DFT results

| Crystal | System | Functional | Remark | Result |
|---|---|---|---|---|
| interstitial H near the interface of pseudomorphic Al0.25Ga0.75N on GaN(0001) | 5.3 Å into the GaN from interface 1, the Ga face, (0001), of GaN against Al0.25Ga0.75N, bonded to 1 N at charge +1, bonded to 3 Ga at charge -1 | DFT-r2SCAN | one site in one model; the same calculation in HSE06 missed its lab check | effective correlation energy U (charge 0) -1.54 eV |
| N on O's site in amorphous In-Ga-Zn oxide (In:Ga:Zn = 4:2:3) | at an O site originally bonded to Zn at 2.08 Å, In at 2.11 Å, In at 2.18 Å, In at 2.21 Å | HISS | a learned potential made the glass; not checked against measurements, and a related check on crystals missed; a single hole may be bound too weakly; one site in one model | effective correlation energy U 0.42 eV |